Task: estimate the HSE06 result for V_O in a-In-Ga-Zn-O (In:Ga:Zn = 2:1:3) (avg. of 4 O sites, NN = 2 In + 1 Ga + 1 Zn) (remark: a learned potential made the glass; probably too shallow; leaves out levels buried in the valence band; some of its traps are shallow in r2SCAN, and may ionise in a larger cell).
Answer: Ed − EC (filled KS defect level), q = 0 -0.96 eV

Task: estimate the r2SCAN result for an O vacancy holding one H in amorphous In-Zn oxide (In:Zn = 1:3) (mean over sites) (remark: a learned potential made the glass; not checked against measurements; leaves out levels buried in the valence band, so may be too shallow; some of its traps are shallow in r2SCAN, and may ionise in a larger cell).
Answer: Ed − EC (filled KS defect level), q = -1 0.04 eV

Q: What does DD-PBE0 give for H_O (one H on an O site) in amorphous In₂O₃ (site-averaged) (remark: a learned potential made the glass; not checked against measurements; only 7 of 21 sites gave a value; leaves out levels buried in the valence band, so may be too shallow; some of its traps are shallow in r2SCAN, and may ionise in a larger cell)?
A: The Ed − EC (filled KS defect level), q = -1 is -0.94 eV.

Task: estimate the HISS result for oxygen vacancy in amorphous gallium–zinc oxide (Ga:Zn atomic ratio 2:1) (site-averaged) (remark: a learned potential made the glass; leaves out levels buried in the valence band, so may be too shallow).
Answer: Ed − EC (filled KS defect level), q = 0 -3.01 eV

Task: estimate the HISS result for V_O containing one H in amorphous In_1Ga_1Zn_4O_x (site-averaged) (remark: a learned potential made the glass; not checked against measurements; leaves out levels buried in the valence band, so may be too shallow; some of its traps are shallow in r2SCAN, and may ionise in a larger cell).
Answer: Ed − EC (filled KS defect level), q = -1 -1.24 eV

Task: estimate the r2SCAN result for an O vacancy holding one H in amorphous In-Ga oxide (In:Ga = 2:1) (site-averaged) (remark: a learned potential made the glass; not checked against measurements; leaves out levels buried in the valence band, so may be too shallow; some of its traps are shallow in r2SCAN, and may ionise in a larger cell).
Answer: Ed − EC (filled KS defect level), q = -1 -0.15 eV

Q: What does HSE06 (relaxed in HSE06) give for an O vacancy holding one H in amorphous In-Zn oxide (In:Zn = 1:5) (mean over sites) (remark: a learned potential made the glass; not checked against measurements; leaves out levels buried in the valence band, so may be too shallow; some of its traps are shallow in r2SCAN, and may ionise in a larger cell)?
A: The Ed − EC (filled KS defect level), q = -1 is -0.48 eV.

Task: estimate the HSE06 (relaxed in HSE06) result for V_O containing one H in amorphous In_1Ga_2Zn_1O_x (site-averaged) (remark: a learned potential made the glass; not checked against measurements; leaves out levels buried in the valence band, so may be too shallow; some of its traps are shallow in r2SCAN, and may ionise in a larger cell).
Answer: Ed − EC (filled KS defect level), q = -1 -1.20 eV

Task: estimate the HSE06 result for an O vacancy in amorphous InGaZnO4 (mean over 6 sites with 3 In + 1 Ga around the O site) (remark: a learned potential made the glass; probably too shallow; leaves out levels buried in the valence band; some of its traps are shallow in r2SCAN, and may ionise in a larger cell).
Answer: Ed − EC (filled KS defect level), q = 0 -0.99 eV

Task: estimate the HISS result for V_O containing one H in amorphous In_1Ga_3Zn_2O_x (site-averaged) (remark: a learned potential made the glass; not checked against measurements; leaves out levels buried in the valence band, so may be too shallow; some of its traps are shallow in r2SCAN, and may ionise in a larger cell).
Answer: Ed − EC (filled KS defect level), q = -1 -1.79 eV

Task: estimate the HISS result for H_i in amorphous Ga₂O₃ (site-averaged) (remark: a learned potential made the glass; not checked against measurements; leaves out levels buried in the valence band, so may be too shallow; some of its traps are shallow in r2SCAN, and may ionise in a larger cell).
Answer: filled Kohn-Sham defect level relative to the conduction band minimum (charge -1, as a hydroxyl beside two trapped electrons) -2.68 eV

Task: estimate the DD-PBE0 result for V_O containing one H in amorphous In_1Ga_1Zn_2O_x (site-averaged) (remark: a learned potential made the glass; not checked against measurements; leaves out levels buried in the valence band, so may be too shallow; some of its traps are shallow in r2SCAN, and may ionise in a larger cell).
Answer: Ed − EC (filled KS defect level), q = -1 -1.80 eV

Q: What does DD-PBE0 give for interstitial H in amorphous Ga-Zn oxide (Ga:Zn = 5:1) (mean over sites) (remark: a learned potential made the glass; not checked against measurements; leaves out levels buried in the valence band, so may be too shallow; some of its traps are shallow in r2SCAN, and may ionise in a larger cell)?
A: The filled Kohn-Sham defect level relative to the conduction band minimum (charge -1, as a hydroxyl beside two trapped electrons) is -3.15 eV.

Q: What does HSE06 give for V_O in a-In-Ga-Zn-O (In:Ga:Zn = 2:3:1) (site-averaged) (remark: a learned potential made the glass; probably too shallow; leaves out levels buried in the valence band, so may be too shallow; some of its traps are shallow in r2SCAN, and may ionise in a larger cell)?
A: The Ed − EC (filled KS defect level), q = 0 is -1.53 eV.

Task: estimate the HSE06 result for oxygen vacancy in amorphous gallium–zinc oxide (Ga:Zn atomic ratio 1:2) (O site adjacent to 4 × Zn, average of 4 such sites) (remark: a learned potential made the glass; probably too shallow; leaves out levels buried in the valence band).
Answer: Ed − EC (filled KS defect level), q = 0 -1.62 eV

Task: estimate the DD-PBE0 result for H_i defect in amorphous In-Ga-Zn oxide, cation ratio In:Ga:Zn = 3:2:1 (site-averaged) (remark: a learned potential made the glass; not checked against measurements; leaves out levels buried in the valence band, so may be too shallow; some of its traps are shallow in r2SCAN, and may ionise in a larger cell).
Answer: filled Kohn-Sham defect level relative to the conduction band minimum (charge -1, as a hydroxyl beside two trapped electrons) -1.45 eV

Q: What does DD-PBE0 give for an O vacancy in amorphous In-Zn oxide (In:Zn = 5:1) (mean over sites) (remark: a learned potential made the glass; may be too deep; leaves out levels buried in the valence band, so may be too shallow; some of its traps are shallow in r2SCAN, and may ionise in a larger cell)?
A: The Ed − EC (filled KS defect level), q = 0 is -1.28 eV.

Task: estimate the HSE06 (relaxed in HSE06) result for an O vacancy holding one H in amorphous In-Ga oxide (In:Ga = 1:1) (mean over sites) (remark: a learned potential made the glass; not checked against measurements; leaves out levels buried in the valence band, so may be too shallow; some of its traps are shallow in r2SCAN, and may ionise in a larger cell).
Answer: Ed − EC (filled KS defect level), q = -1 -1.12 eV

Task: estimate the r2SCAN result for H interstitial in an amorphous In-Ga mixed oxide (In:Ga = 1:2 by moles of metal) (site-averaged) (remark: a learned potential made the glass; not checked against measurements; leaves out levels buried in the valence band, so may be too shallow; some of its traps are shallow in r2SCAN, and may ionise in a larger cell).
Answer: filled Kohn-Sham defect level relative to the conduction band minimum (charge -1, as a hydroxyl beside two trapped electrons) -0.67 eV

Q: What does HSE06 give for H_i defect in amorphous In-Ga-Zn oxide, cation ratio In:Ga:Zn = 2:1:1 (site-averaged) (remark: a learned potential made the glass; not checked against measurements; leaves out levels buried in the valence band, so may be too shallow; some of its traps are shallow in r2SCAN, and may ionise in a larger cell)?
A: The filled Kohn-Sham defect level relative to the conduction band minimum (charge -1, as a hydroxyl beside two trapped electrons) is -0.78 eV.